Computed values

Within HSE06, a neutral missing O atom (v_O) (3-fold site) in ordered Hf0.75Ti0.25O2 (space group P-43m, #215) (supercell size: 24 atoms) is found to have a computed widest gap near the Fermi level of 3.356 eV and a computed gap between filled and empty levels of 1.096 eV.